Computed values

formula & space group & case & method & remark & result \\
\hline
Si$_{22}$C$_{22}$O$_{33}$H$_{66}$ model of organosilicate glass (SiCOH) with a methyl-to-silicon ratio of 1 & - & one Kr atom, most favorable site in one cell, center to nearest glass atom 2.09 Å before insertion, shortest contact after insertion 2.81 Å for Kr–H & r²SCAN+rVV10 & not checked against measurements; the glass is a bond-switching model & E$_{sol}$ (vs. free gas, < 0 if bound) -0.16 eV; zero-point energy correction to the solution energy 0.01 eV \\
In2O3 (Ia-3) with Mn on 3.12% of the In sites (9.5×10²⁰ cm⁻³) & - & periodic array of neutral dopants, site beside 6 O, at the undoped r2SCAN lattice, site symmetry 2, no spin-orbit coupling & LAK on r²SCAN geometries & not checked against measurements; another form is close in energy, and other methods may prefer it & majority-spin VB edge shift (doped − undoped), lowest split level -0.048 eV; spectral weight of the lowest component of the split valence band maximum in the majority-spin channel 13 %; ΔE$_{VBM}$ (doped − undoped, 2nd-lowest sublevel, maj. spin) 0.010 eV; majority-spin spectral weight of the second-lowest level of the split valence band edge 67 %; doping-induced shift of the third-lowest level of the split top of the valence band, majority-spin 0.181 eV; spectral weight of the third-lowest VBM-derived level (majority spin) 13 % \\
amorphous In-Zn oxide (In:Zn = 1:3) & - & O atom (bonded to 3 Zn at 1.90 to 1.96 Å), defect-free, quenched sample 6 & LAK on r²SCAN geometries & such values missed their lab check; a learned potential made the glass & ¹⁷O quadrupolar coupling constant C_Q -1.84 MHz \\
Ni(CH3N(CH2)CH2CH2N(CH3)CH3) adsorbed on Al-terminated Ni2Al3(10-11) & - & - & rev-vdW-DF2 & - & nearest surface Al distance from adsorbate Ni 2.35 Å; nearest surface Al distance from adsorbate C 2.05 Å; nearest surface Al distance from adsorbate N 2.17 Å; longest carbon-nitrogen bond length in the adsorbate 1.52 Å; carbon–carbon bond length in the adsorbate 1.53 Å; Ni–N bond length in the adsorbate 2.10 Å \\
gas-phase dissociation BMe2(SiMe3)⁻ → BMe(SiMe3) + CH3⁻ & - & - & ωB97M-V//ωB97X-D3(BJ) & not checked against measurements; more diffuse functions might bind the anion more; the ion is at best metastable & dissociation energy D_0 4.12 eV \\
amorphous In-Zn oxide (In:Zn = 1:1) & - & In atom (bonded to 6 O; 3.99 Å from the defect) at an O vacancy (charge 0; the missing O was bonded to 1 In and 2 Zn; nearest metals Zn at 1.4 Å, Zn at 1.7 Å, In at 1.9 Å, Zn at 3.4 Å and Zn at 3.5 Å) & HSE06 on r²SCAN geometries & such values missed their lab check, which had only other elements; a learned potential made the glass; the sign means little, as η is near 1 & indium-115 quadrupolar coupling C_Q 167 MHz \\
monoclinic HfO2 & P21/c & W on Hf's site next to a vacancy of O, on the O site with 3 Hf neighbours at a mean 2.08 Å, net spin 2 μB at charge 0 and 3 μB at charge -1, in a metastable form at charge 0 & DD-r²SCAN & such values missed their lab check & vertical emission energy for radiative electron capture at charge state 0 0.78 eV; E$_{abs}$ for electron photoemission to the conduction band from q = -1 (vertical) 2.91 eV \\
cleavage of iodine from surface-bound AlCl2I, with AlCl2 and I both staying adsorbed, on NiAl(100) terminated by aluminum & - & - & rev-vdW-DF2 & this method puts whole depositions too far uphill & energy change of the surface reaction, each species adsorbed on its own -0.13 eV \\
SiOₓ (amorphous, x = 1.5, cell formula Si$_{44}$O$_{66}$) & - & one NH3 molecule & transition-state theory on PBE0-D3(BJ) on r²SCAN+rVV10 geometries & not checked against measurements; the glass is a bond-switching model; for the intact gas, which may also react with the glass; uncertain by an order of magnitude or more; a real film may be far more permeable; in some cells a lower path may be missing, or the gas only turns or shifts at the saddle, or one of the path's saddles is unconfirmed, so the barrier may be too low & log10 P (P in mol m⁻¹ s⁻¹ Pa⁻¹, dilute gas, 200 °C, median of 5 cells) -24.9; log10 P (P in mol m⁻¹ s⁻¹ Pa⁻¹, dilute gas, 400 °C, median of 5 cells) -22.2; log10 P (P in mol m⁻¹ s⁻¹ Pa⁻¹, dilute gas, 900 °C, median of 5 cells) -18.9 \\
rutile TiO$_2$ & P4$_2$/mnm, #136 & Tc-for-Ti substitution, charge +2, spin 1/2, about C2 symmetry, nucleus: Tc with 6 O at 1.74 to 2.12 Å, part of the defect and with the most spin & DD-PBE0 on HSE06 geometries & transition-metal guests' couplings missed their lab check; the orbital term is left out, and may be large & technetium-99 anisotropic hyperfine coupling b (A∥ = a + 2b) -136 MHz \\
wurtzite AlN & - & Sc-for-Al substitution complexed with a C-for-N substitution, ground-state configuration in each charge state & r2SCAN meta-GGA & the pair may not be bound; not checked against measurements & min eig(P$_{ij}$), elastic dipole tensor, q = -1, E$_F$ − E$_{VBM}$ = 0 (positive for expansion) 2.4 eV; middle principal elastic dipole moment at charge -1, Fermi level at VBM (sign convention: positive expands the crystal) 21.2 eV; maximum eigenvalue of the elastic dipole tensor P$_{ij}$ for q = -1 and E$_F$ = E$_{VBM}$ (positive = expansive) 21.2 eV \\
interstitial C at the Σ5 (310)[001] symmetric tilt grain boundary in bcc Mo & - & carbon at an areal density of one atom per 0.31 nm² of interface, tensile loading normal to the interface at 0 K, no transverse strain allowed, 52-site bicrystal with a minimum width of 5.2 Å and interfaces 13 Å apart & RPBE & not checked against measurements; too small to tell from the scatter between runs & change in ideal tensile strength (ITS) with respect to the undoped grain boundary 9.9 % \\
Ru(CH3)Cp(CO)2 adsorbed on Ru(0001) precovered with 10.1 H per nm² & - & supercell area of 1.59 nm² & rev-vdW-DF2 & this method missed its lab check on clean surfaces; the search may have missed a lower arrangement of the layer & adsorption energy (negative values indicate binding) -2.50 eV \\
gas-phase protolysis Ru(CH3)Cp(CO)2 + CH3CH2OH → Ru(CH3CH2O)Cp(CO)2 + CH4 & - & - & ωB97M-V//ωB97X-D3(BJ) & this method missed its lab check on activation energies & ΔH‡(298 K) relative to separated reactants on the singlet surface 206.2 kJ/mol \\
BH$_2$(a) → BH(a) + H(a) on the Rh(100) facet & - & - & optB88-vdW//rev-vdW-DF2 & the same calculation in rev-vdW-DF2 missed its lab check & forward barrier E$_a$,fwd, referenced to the adsorbed reactant 0.09 eV \\
initially bare InP(110), after adsorbing 8.2 O per nm² & - & reaction O(g) → O(surface), 1.47 nm² cell & r²SCAN+rVV10 & this method missed its lab check on metals; a rebuilt layer, which a real surface needn't reach & average reaction energy from zero to this coverage -5.93 eV \\
fluorinated α-Al$_2$O$_3$ (0001) surface bearing 15.3 bridging F atoms/nm² & - & recoil ejection of F from the surface, single trajectory, 13.18 eV given to the F on top of the slab (2 F-Al bonds to the surface), directed 50° off the outward normal along a random unobstructed azimuth, 1.37 nm² lateral cell, 0 K & r²SCAN molecular dynamics & - & outward normal displacement of F at t = 67.16 fs 3.53 Å \\
hexagonal La$_2$O$_3$ & P-3m1, #164 & N-for-O substitution complexed with a F-for-O substitution, charge -1, spin 1/2, on the O site with 6 La at a mean 2.73 Å and the O site with 4 La at a mean 2.39 Å, about Cs symmetry, nucleus: La with 7 O at 2.31 to 2.77 Å, 3.96 Å from the atom with the most spin & HSE06 hybrid DFT & hardly checked against measurements for such a metal; this charge is never the stable one; the defect's images may have set the spin's place; the orbital term is left out, and may be large; the isotropic part lacks core polarization & ¹³⁹La Fermi contact hyperfine coupling 15.9 MHz; anisotropic HF constant b of ¹³⁹La (defined by A∥ = a + 2b) 0.39 MHz \\
GdScO$_3$ with the perovskite structure & - & single-domain (110) film, +2% biaxial epitaxial strain, Pnma, a$_{pc}$ ≤ b$_{pc}$, at 0 K and constant strain & GGA-PBEsol & not checked against measurements & lowest principal static dielectric constant 21.8; intermediate principal component of the diagonalized static dielectric tensor 24.7; static dielectric constant ε$_s$ (largest principal component) 29.7 \\
additional Ar atom in a-TaN & - & mean over cells, most stable site half filled in equilibrium with ideal Ar gas & RPBE on rescaled r²SCAN geometries & not checked against measurements; a most stable site has a host atom moved to another place, and a lower one may have been missed; a learned potential made the glass & base-10 logarithm of the gas pressure in bar at 25 °C 75.3; base-10 logarithm of the gas pressure in bar at 100 °C 61.5; base-10 logarithm of the gas pressure in bar at 400 °C 37.1 \\
gas-phase ion-pair formation e⁻ + AlMe2(NMe2) → AlMe2⁻ + NMe2⁺ (rearranged) + e⁻ & - & - & B2GP-PLYP-D3(BJ)//ωB97X-D3(BJ) & not checked against measurements & thermochemical threshold E$_{th}$(0 K) 9.00 eV \\
the gas-phase protolysis RhCl3 + HBr → RhBrCl2 + HCl & - & - & transition-state theory with Eckart tunneling on ωB97M-V//ωB97X-D3(BJ) & this method missed its lab check on rates; a ground state's spin is unsure; overstated, as the saddle lies below the reactants & log10 of the per-collision reaction probability at 100 °C in the high-pressure limit -1.0; log10 of the per-collision reaction probability at 200 °C in the high-pressure limit -1.5; log10 of the per-collision reaction probability at 300 °C in the high-pressure limit -1.9; log10 of the per-collision reaction probability at 400 °C in the high-pressure limit -2.1 \\
clean (10-10) surface of GaN & - & surface Ga atom (bonded to 3 N, and to Cl of the adsorbate; 0.2 Å below the adsorbate-free surface's top heavy atom) beside intact adsorbed Cl2, surface coverage 1.01 nm⁻² & r²SCAN ΔSCF on r²SCAN+rVV10 geometries & its lab check passed, but had no case like this; at best metastable, as a reacted form is lower & gallium 2p3/2 core-electron binding energy shift (ΔCEBE) from the same level in the substrate 0.67 eV; initial-state component of the Ga 2p3/2 binding energy shift with respect to the substrate line 0.65 eV; Ga 2p3/2 XPS shift due to final-state effects, measured from the substrate's own peak 0.02 eV \\
4H-SiC & P6$_3$mc, #186 & interstitial O complexed with Si on the C site, at the h site of C, total magnetic moment 0 μ_B for q = +2 and 1 μ_B for q = +1, metastable configuration for q = +1 & HSE06 hybrid DFT & one charge is never the lowest (negative U); such energies were too low in their lab check & vertical emission energy for radiative electron capture at charge state +2 0.59 eV; E$_{abs}$ for electron photoemission to the conduction band from q = +1 (vertical) 2.71 eV; E$_{em}$ for hole capture at q = +1 (vertical, if radiative) 0.43 eV; vertical absorption energy for exciting a valence band electron to the defect at charge +2 2.55 eV \\